At the r2SCAN+rVV10 level, ScIn2 (space group Cmmm) shows an elongation ratio of the Wulff shape of 1.04, a flatness of the minimum-surface-energy crystal shape of 1.049, a mean surface energy of the equilibrium morphology of 1.10 J m⁻², a nanoparticle formation energy (size 5 nm) of -0.288 eV per atom and a Wulff crystal sphericity of 0.93.
According to r2SCAN+rVV10, ZrAuGa2 (space group P4/mmm) has an elongation ratio of the Wulff shape of 1.04, a flatness of the minimum-surface-energy crystal shape of 1, a surface area fraction of the dominant form on the equilibrium crystal shape of 21 %, a mean surface energy of the equilibrium morphology of 1.70 J m⁻², a nanoparticle formation energy (size 5 nm) of -0.344 eV per atom and a Wulff crystal sphericity of 0.98.
At the r2SCAN+rVV10 level, Nd5Tl2Te2 (space group Cmce) shows an elongation ratio of the Wulff shape of 1.01, a flatness of the minimum-surface-energy crystal shape of 1.47, a surface area fraction of the dominant form on the equilibrium crystal shape of 35 %, a mean surface energy of the equilibrium morphology of 0.88 J m⁻², a nanoparticle formation energy (size 5 nm) of -0.819 eV per atom and a Wulff crystal sphericity of 0.91.
At the DFT-r2SCAN level, Sc2MgO (space group R-3m) shows an elongation ratio of the Wulff shape of 1.13, a flatness of the minimum-surface-energy crystal shape of 1, a surface area fraction of the dominant form on the equilibrium crystal shape of 52 %, a mean surface energy of the equilibrium morphology of 1.12 J m⁻², a nanoparticle formation energy (size 5 nm) of -1.422 eV per atom and a Wulff crystal sphericity of 0.93.
At the DFT-r2SCAN level, Nb3B4 (space group Immm) shows an elongation ratio of the Wulff shape of 1.03, a flatness of the minimum-surface-energy crystal shape of 1, a surface area fraction of the dominant form on the equilibrium crystal shape of 49 %, a mean surface energy of the equilibrium morphology of 2.93 J m⁻², a nanoparticle formation energy (size 5 nm) of -0.591 eV per atom and a Wulff crystal sphericity of 0.93.
At the DFT-r2SCAN level, rutile TiO2 (space group P42/mnm) shows an elongation ratio of the Wulff shape of 1.61, a flatness of the minimum-surface-energy crystal shape of 1, a surface area fraction of the dominant form on the equilibrium crystal shape of 46 %, a mean surface energy of the equilibrium morphology of 0.976 J m⁻², a nanoparticle formation energy (size 5 nm) of -3.229 eV per atom and a Wulff crystal sphericity of 0.91. In experiments on TiO2 (P42/mnm), the mean surface energy is 2.2 J/m² (rutile, surface enthalpy).
According to r2SCAN+rVV10, Ag3ZnAl2 (space group Pmmn) has an elongation ratio of the Wulff shape of 1.22, a flatness of the minimum-surface-energy crystal shape of 1.01, a surface area fraction of the dominant form on the equilibrium crystal shape of 32 %, a mean surface energy of the equilibrium morphology of 1.129 J m⁻², a nanoparticle formation energy (size 5 nm) of 0.106 eV per atom and a Wulff crystal sphericity of 0.92.
At the r2SCAN+rVV10 level, Ag3Au2 (space group C2/m) shows an elongation ratio of the Wulff shape of 1.01, a flatness of the minimum-surface-energy crystal shape of 1, a mean surface energy of the equilibrium morphology of 1.259 J m⁻², a nanoparticle formation energy (size 5 nm) of 0.105 eV per atom and a Wulff crystal sphericity of 0.93.
At the r2SCAN+rVV10 level, spinel CdRh2O4 shows an elongation ratio of the Wulff shape of 1, a flatness of the minimum-surface-energy crystal shape of 1, a mean surface energy of the equilibrium morphology of 1.962 J m⁻², a nanoparticle formation energy (size 5 nm) of -0.898 eV per atom and a Wulff crystal sphericity of 0.97.
According to DFT-r2SCAN, Pt3Ge2 (space group Pnma) has an elongation ratio of the Wulff shape of 1.15, a flatness of the minimum-surface-energy crystal shape of 1.27, a surface area fraction of the dominant form on the equilibrium crystal shape of 22.9 %, a mean surface energy of the equilibrium morphology of 1.21 J m⁻², a nanoparticle formation energy (size 5 nm) of -0.283 eV per atom and a Wulff crystal sphericity of 0.93.
According to r2SCAN+rVV10, Cd4TeS3 (space group P-43m) has an elongation ratio of the Wulff shape of 1, a flatness of the minimum-surface-energy crystal shape of 1, a surface area fraction of the dominant form on the equilibrium crystal shape of 96 %, a mean surface energy of the equilibrium morphology of 0.48 J m⁻², a nanoparticle formation energy (size 5 nm) of -0.585 eV per atom and a Wulff crystal sphericity of 0.916.
At the r2SCAN+rVV10 level, BaIn2Sb4 (space group Pnma) shows an elongation ratio of the Wulff shape of 1.16, a flatness of the minimum-surface-energy crystal shape of 1.14, a surface area fraction of the dominant form on the equilibrium crystal shape of 26 %, a mean surface energy of the equilibrium morphology of 0.56 J m⁻², a nanoparticle formation energy (size 5 nm) of -0.353 eV per atom and a Wulff crystal sphericity of 0.928.
According to r2SCAN+rVV10, Ge3Si (space group P-4m2) has an elongation ratio of the Wulff shape of 1.02, a flatness of the minimum-surface-energy crystal shape of 1, a surface area fraction of the dominant form on the equilibrium crystal shape of 38 %, a mean surface energy of the equilibrium morphology of 1.363 J m⁻², a nanoparticle formation energy (size 5 nm) of 0.238 eV per atom and a Wulff crystal sphericity of 0.97.
At the r2SCAN+D4 level, Ac3N2 (space group R-3m) shows an elongation ratio of the Wulff shape of 1, a flatness of the minimum-surface-energy crystal shape of 1.08, a nanoparticle formation energy (size 5 nm) of -0.898 eV per atom and a Wulff crystal sphericity of 0.95.
At the r2SCAN+rVV10 level, Zr3TiN4 (space group R-3m) shows an elongation ratio of the Wulff shape of 1, a flatness of the minimum-surface-energy crystal shape of 1, a surface area fraction of the dominant form on the equilibrium crystal shape of 98 %, a mean surface energy of the equilibrium morphology of 1.799 J m⁻², a nanoparticle formation energy (size 5 nm) of -1.795 eV per atom and a Wulff crystal sphericity of 0.81.
According to DFT-r2SCAN, Zr3O (space group R-3c) has an elongation ratio of the Wulff shape of 1.07, a flatness of the minimum-surface-energy crystal shape of 1, a mean surface energy of the equilibrium morphology of 1.879 J m⁻², a nanoparticle formation energy (size 5 nm) of -1.257 eV per atom and a Wulff crystal sphericity of 0.96.
At the DFT-r2SCAN level, Ni3AuSi6 (space group R-3m) shows an elongation ratio of the Wulff shape of 1.06, a flatness of the minimum-surface-energy crystal shape of 1, a surface area fraction of the dominant form on the equilibrium crystal shape of 20.8 %, a mean surface energy of the equilibrium morphology of 1.40 J m⁻², a nanoparticle formation energy (size 5 nm) of -0.186 eV per atom and a Wulff crystal sphericity of 0.95.
According to r2SCAN+rVV10, SnAs3 (space group R-3m) has an elongation ratio of the Wulff shape of 1, a flatness of the minimum-surface-energy crystal shape of 1.78, a surface area fraction of the dominant form on the equilibrium crystal shape of 40 %, a mean surface energy of the equilibrium morphology of 0.523 J m⁻², a nanoparticle formation energy (size 5 nm) of 0.048 eV per atom and a Wulff crystal sphericity of 0.87.
According to DFT-r2SCAN, AgMnF5 (space group C2/c) has an elongation ratio of the Wulff shape of 1.04, a flatness of the minimum-surface-energy crystal shape of 1.06, a surface area fraction of the dominant form on the equilibrium crystal shape of 29 %, a mean surface energy of the equilibrium morphology of 0.306 J m⁻² and a nanoparticle formation energy (size 5 nm) of -2.223 eV per atom.
At the r2SCAN+rVV10 level, BaCd3Ga (space group I4mm) shows an elongation ratio of the Wulff shape of 1, a flatness of the minimum-surface-energy crystal shape of 1.03, a surface area fraction of the dominant form on the equilibrium crystal shape of 37 %, a mean surface energy of the equilibrium morphology of 0.84 J m⁻², a nanoparticle formation energy (size 5 nm) of -0.187 eV per atom and a Wulff crystal sphericity of 0.96.
At the DFT-r2SCAN level, Y3Au (space group Pnma) shows an elongation ratio of the Wulff shape of 1.01, a flatness of the minimum-surface-energy crystal shape of 1, a surface area fraction of the dominant form on the equilibrium crystal shape of 17 %, a mean surface energy of the equilibrium morphology of 1.10 J m⁻², a nanoparticle formation energy (size 5 nm) of -0.263 eV per atom and a Wulff crystal sphericity of 0.97.
According to r2SCAN+rVV10, Ho5NiBi2 (space group Pnma) has an elongation ratio of the Wulff shape of 1.03, a flatness of the minimum-surface-energy crystal shape of 1.147, a surface area fraction of the dominant form on the equilibrium crystal shape of 23 %, a mean surface energy of the equilibrium morphology of 1.13 J m⁻², a nanoparticle formation energy (size 5 nm) of -0.476 eV per atom and a Wulff crystal sphericity of 0.96.
At the DFT-r2SCAN level, Y3GaO (space group Cmcm) shows an elongation ratio of the Wulff shape of 1.08, a flatness of the minimum-surface-energy crystal shape of 1.02, a surface area fraction of the dominant form on the equilibrium crystal shape of 17 %, a mean surface energy of the equilibrium morphology of 1.132 J m⁻², a nanoparticle formation energy (size 5 nm) of -1.395 eV per atom and a Wulff crystal sphericity of 0.96.
According to DFT-r2SCAN, Sr2FeO3 (space group Immm) has an elongation ratio of the Wulff shape of 1.02, a flatness of the minimum-surface-energy crystal shape of 1.107, a surface area fraction of the dominant form on the equilibrium crystal shape of 36 %, a mean surface energy of the equilibrium morphology of 0.82 J m⁻², a nanoparticle formation energy (size 5 nm) of -2.390 eV per atom and a Wulff crystal sphericity of 0.87.